Computed values

the reaction Rh(hfac)(CO)2* → Rh(hfac)(CO)* + CO* on Rh(211) precovered with 5.6 CO per nm², 1.78 nm² cell, hfac: hexafluoroacetylacetonate by RPBE//rev-vdW-DF2 => energy of the transition state relative to the gas-phase reactant 2.01 eV
amorphous SiO2 with an OH coverage of 4.1 nm⁻², etch step (*O)2SiF2 + HCl(g) + H2O(g) → (*O)SiClF2 + *OH + H2O(g) (HCl breaking the Si-O back bond, with H2O as the proton's relay; once the site has reacted with 1 HF), one Si at the site coordinated before the step to F at 1.57 and 1.58 Å and O at 1.59 and 1.61 Å, 1.45 nm² simulation cell by HSE06-D3(BJ)//r2SCAN+rVV10 (remark: not checked against measurements; a proton is already shared or passed in the adsorbed state; one patch of a glass that a learned potential made; one site of one small amorphous model; the surface is metastable, as it has a lower form) => co-adsorption energy of both molecules before reaction (negative if bound) -1.19 eV
gaseous AlMe2(NC4H8), name: dimethyl(pyrrolidino)aluminium by ωB97X-D3(BJ) => Hirshfeld charge on the Al atom 0.57 e, Hirshfeld charge on each methyl ligand -0.19 e, Hirshfeld charge on the pyrrolidino ligand -0.19 e
amorphous In-Ga oxide (In:Ga = 1:5), O atom (bonded to 3 Ga; 3.70 Å from the defect) at interstitial H (charge -1; as H on metal; nearest metals Ga at 1.5 Å, In at 2.5 Å, Ga at 2.8 Å, Ga at 2.9 Å and Ga at 3.2 Å) by r2SCAN (remark: such values missed their lab check; a learned potential made the glass; usually not the lowest form at this charge) => quadrupole coupling C_Q of ¹⁷O 5.45 MHz, field-gradient asymmetry η 0.70
GaAs (F-43m), B on Ga's site at the Ga core of the perfect 60° dislocation, Burgers vector 1/2⟨110⟩, line along ⟨110⟩, glide plane (111), core structure: glide set, with a 5/7 ring and a single period, one defect per 16.0 Å of line by HSE06 on r2SCAN geometries (remark: not checked against measurements) => most stable charge state (at the core, Fermi level at mid-gap) 0.00 e, most stable charge state (in the bulk, Fermi level at mid-gap) 0.00 e
CH occupying one Se site in an unsupported 1T-phase SnSe2 monolayer by r2SCAN+rVV10 + spin-orbit coupling (remark: one charge is never the lowest in HSE06 (negative U); such values missed their lab check) => transition level above valence band (+1/0) 0.47 eV, transition level below conduction band (+1/0) 0.60 eV, transition level relative to the vacuum level (+1/0) -5.82 eV, transition level above valence band (0/-1) 0.37 eV, transition level below conduction band (0/-1) 0.71 eV, transition level relative to the vacuum level (0/-1) -5.92 eV
ordered Hf0.5Zr0.5O2 (Pc), S_O, O site, CN = 2 Hf + 2 Zr, ⟨d⟩ = 2.19 Å, M = 1 μB (q = +5) and 0 μB (q = +4), metastable geometry for q = +4 by r2SCAN (remark: it has rearranged away from the named sites; one charge is never the lowest (negative U); an unsure charge correction; a lower structure may be missing; this method missed its lab check) => transition level above valence band (+5/+4) 0.35 eV, transition level below conduction band (+5/+4) 4.11 eV
a Si dangling bond (backed by two N and one O) near the interface of Si2N2O on Si(001), 3.4 Å into the amorphous Si2N2O from interface 2, total charge 0, reaction: Si• + HF → Si-F + H by r2SCAN (remark: one path at one site in one model; the released atom ends up bonded, not free; an end point may not be fully relaxed; more than one step, with one saddle converged; not checked against measurements) => reverse barrier 2.10 eV
MgO (Fm-3m), Ga on Mg's site next to Ti on Mg's site, in its lowest form at each charge by r2SCAN (remark: the supercell may bias an open shell's anisotropy; not checked against measurements) => slope of the formation energy with tensile biaxial strain in the (001) plane (charge -1, Fermi level at the valence band top, minimum over orientations) -236 meV/%, slope of the formation energy with tensile biaxial strain in the (001) plane (charge -1, Fermi level at the valence band top, maximum over orientations) -204 meV/%, slope of the formation energy with tensile strain under uniaxial stress along [110] (charge -1, Fermi level at the valence band top, minimum over orientations) -150 meV/%, slope of the formation energy with tensile strain under uniaxial stress along [110] (charge -1, Fermi level at the valence band top, maximum over orientations) -44 meV/%
theta-Al2O3, H_i-Hf_Al pair, charge +1, spin 1/2, on the Al site with 6 O at a mean 1.93 Å, about Cs symmetry, nucleus: Al with 6 O at 1.82 to 2.02 Å, 4.09 Å from the atom with the most spin, mean of 2 alike by DD-PBE0 on HSE06 geometries (remark: this charge is never the stable one) => quadrupole coupling eQVzz/h of ²⁷Al -4.63 MHz, net spin on the atom (in its Voronoi cell) 0.008 electrons
threefold-coordinated Si atom with one dangling bond and three Si neighbours, near the interface between HfO2 and Si(001), 0.7 Å into the Si from interface 2, the lower (001) face of Si against HfO2, total charge 0, reaction: Si-F + H2O → Si-OH + HF by HISS (remark: one path at one site in one model; an end point may not be fully relaxed; the path dips below its end; not checked against measurements) => energy of the final state relative to the neutral passivated site alone and H2O in the gas -0.30 eV
monoclinic (P21/c) HfO2 with La on 3.12% of the cation sites and H on 1.56% of the anion sites, stress-free, one quasi-random Hf31LaO63H cell by r2SCAN+rVV10 => effective coordination number of La 6.6, mean bond length of La 2.326 Å, effective coordination number of Hf 6.7, mean bond length of Hf 2.126 Å, effective coordination number of O 3.4, mean bond length of O 2.131 Å
the gas-phase dissociation LaH(OiPr)2⁻ → LaH(OiPr) + OiPr⁻ by ωB97M-V//ωB97X-D3(BJ) (remark: not checked against measurements) => dissociation energy at 0 K 3.65 eV
gaseous Si(NMe2)3(OMe), name: tris(dimethylamino)(methoxy)silane by G0W0@ωB97X-D3(BJ)//ωB97X-D3(BJ) => binding energy of occupied level 1 (counted from the highest, with levels of like energy grouped) 8.2 eV, binding energy of occupied level 2 (counted from the highest, with levels of like energy grouped) 8.6 eV, binding energy of occupied level 3 (counted from the highest, with levels of like energy grouped) 8.8 eV, binding energy of occupied level 4 (counted from the highest, with levels of like energy grouped) 10.6 eV, binding energy of occupied level 5 (counted from the highest, with levels of like energy grouped) 11.4 eV, binding energy of occupied level 6 (counted from the highest, with levels of like energy grouped) 12.2 eV
gaseous CrCp(NH2), name: amido(cyclopentadienyl)chromium by r2SCAN-D4//ωB97X-D3(BJ) (remark: not checked against measurements) => vertical ionization energy 6.62 eV, adiabatic ionization energy 6.37 eV, adiabatic electron affinity 0.32 eV, anion vertical detachment energy 1.13 eV
gaseous Hf(NiPr2)(OMe)3, name: (diisopropylamido)trimethoxohafnium by ωB97X-D3(BJ) => Hf-N distance 2.060 Å, shortest Hf-O distance (center to ligand) 1.928 Å, longest Hf-O distance (center to ligand) 1.939 Å, smallest N-Hf-O angle 106 degrees, largest N-Hf-O angle 112 degrees, smallest O-Hf-O angle 109 degrees